Calculated properties

| Formula | System | Theory | Remark | Result |
|---|---|---|---|---|
| addition reaction MoOCl4 + HBr → Mo(OH)BrCl4 in the gas phase | - | transition-state theory with Eckart tunneling on ωB97M-V//ωB97X-D3(BJ) | not checked against measurements; may be far slower at low pressure | log10 of the ratio of reaction rate to collision rate at 100 °C in the high-pressure limit -20.1; log10 of the ratio of reaction rate to collision rate at 200 °C in the high-pressure limit -16.8; log10 of the ratio of reaction rate to collision rate at 300 °C in the high-pressure limit -14.5; log10 of the ratio of reaction rate to collision rate at 400 °C in the high-pressure limit -13.0 |
| orthorhombic (Pca2_1) ZrO2(001) ferroelectric capacitor with Ti-terminated TiN(111) electrodes at zero bias | 8 cation planes thick, rock-salt TiN strained to fit the film, abrupt single-domain model, polarization counted from cubic fluorite, with 1/2 O removed and 1/2 F added for each outermost cation at its top interface, polarized away from the top interface | RPBE on r2SCAN+rVV10 geometries | not checked against measurements; includes any change in the interface's reconstruction | energy change from the stoichiometric interface (relative to O2 and F2 at 0 K, uncorrected) 0.84 eV per O replaced |
| P-4m2 Si3Ge with 7.5×10²⁰ Ti atoms/cm³ occupying 2.08% of the Si positions | ordered alloy, periodic array of neutral dopants, site beside 2 Si and 2 Ge, at the undoped r2SCAN lattice, no spin-orbit coupling | TASK on r2SCAN geometries | not checked against measurements | free carriers per dopant in the host bands 0.00 |
| Ta2O5 (amorphous) | one triplet O2 molecule, at one cell's lowest site, centred 2.25 Å from the nearest atom of the undisturbed glass, closest contact O to O 2.41 Å | r2SCAN on r2SCAN+rVV10 geometries | not checked against measurements; a learned potential made the glass; the search can miss sites where the gas takes an electron or reacts | gas insertion energy E_ins (w.r.t. the free gas, negative for binding) 0.72 eV |
| α-cristobalite SiO2(101) with 4.9 × 10¹⁴ NH2 cm⁻² | etch step (*O)3Si(NH2) + HF(g) → (*O)2SiF(NH2) + *OH (HF breaking the Si-O back bond, with a neighbouring group of the surface as the proton's relay), 1.63 nm² cell | transition-state theory on HSE06-D3(BJ)//r2SCAN+rVV10 with a CCSD(T) cluster correction | r2SCAN+rVV10 missed its lab check on barriers; the surface is metastable, as it has a lower form | log10 of the forward rate per vacant site (s⁻¹) from the gas at a reactant partial pressure of 1 Torr and 250 °C -6.5; log10 of the forward rate per vacant site (s⁻¹) from the gas at a reactant partial pressure of 1 Torr and 600 °C -3.0; log base 10 of the per-second reaction rate constant of the adsorbed species at 25 °C -13.5; log base 10 of the per-second reaction rate constant of the adsorbed species at 250 °C -2.3; log base 10 of the per-second reaction rate constant of the adsorbed species at 600 °C 3.6 |
| hexagonal lanthanum(III) oxide | N_O-V_La, charge -3, spin 1/2, on the O site with 6 La at a mean 2.73 Å, about C1 symmetry, nucleus: O with 4 La at 2.36 to 2.40 Å, 3.0 Å from the atom with the most spin | r2SCAN on HSE06 geometries | in a test radical the isotropic part was over 25% off the all-electron value | ¹⁷O isotropic hyperfine coupling constant -0.27 MHz; electron–nuclear dipolar coupling constant T for ¹⁷O (A∥ = A_iso + 2T) -0.95 MHz |
| HNMe2 adsorbed on bare tetragonal SrTiO3(001), SrO-ended | coverage 0.83 per nm², intact | HSE06-D3//r2SCAN+rVV10 | the real surface's reconstruction is left out | E_ads (negative for stable adsorption) -1.00 eV |
| hydroxylated alpha-Al2O3 (0001) carrying 15.3 × 10¹⁴ bridging OH/cm² | band of the Si-O stretch of O bonded to two Al and Si (mixed with the bend of OH bonded to two Al; skeletal bend at Si bonded to three C and O; one mode per cell) at the reacting site before the step O-SiMe3* + AlMe3 → O-AlMe2* + SiMe4 (earlier: SiMe3(NMe2) binds at O-H and loses NMe2 as HNMe2), 1.4 nm² cell | DFT (PBEsol) | such values missed their lab check in r2SCAN+rVV10 | harmonic frequency ω 903 1/cm |
| amorphous Ga-Zn oxide (Ga:Zn = 1:1) | O atom (bonded to 2 Ga and 2 Zn; 3.36 Å from the defect) at an O vacancy holding one H (charge +1; as H on metal; the missing O was bonded to 1 Ga and 2 Zn; nearest metals Zn at 1.7 Å, Zn at 2.0 Å, Ga at 2.9 Å, Ga at 3.0 Å and Ga at 3.4 Å) | LAK on r2SCAN geometries | such values missed their lab check; a learned potential made the glass | ¹⁷O NMR quadrupolar coupling parameter C_Q 2.56 MHz |
| diamond(100)-(2×1), with one H on each dimer atom, after adsorbing 2.0 O per nm² | removal of one surface atom as CH(g), 1.01 nm² cell | HSE06//r2SCAN+rVV10 | not checked against measurements; a rebuilt layer, which a real surface needn't reach; an upper bound | energy of removal at the most favourable site found, using surface ligands where any are needed 8.52 eV |
| a single Mn adatom on Cu(110) under 1.5% of biaxial compression | - | r2SCAN+rVV10 | - | nearest-neighbour distance to Cu at the preferred adsorption site 2.52 Å; adatom height at the lowest-energy site, relative to the outermost atom of the clean surface 1.33 Å; Bader charge at the most stable site 0.57 e; magnitude of the adatom's Hirshfeld magnetic moment (spin only) at the lowest-energy site 4.72 Bohr magnetons |
| amorphous InGaZnO_x (In/Ga/Zn molar ratio 3/2/1) | Ga atom (bonded to 4 O; 2.35 Å from the defect) at interstitial H (charge -1; as a hydroxyl; nearest metals Ga at 2.3 Å, Zn at 2.6 Å, In at 2.7 Å, Ga at 2.7 Å and Ga at 3.0 Å) | DFT (r2SCAN) | such values missed their lab check; a learned potential made the glass; it may ionize in a larger cell; metals trap two of the electrons, and in HSE06 such forms are almost never as stable as charge +1 | ⁷¹Ga QCC (C_Q) -16.2 MHz; EFG asymmetry parameter η 0.50 |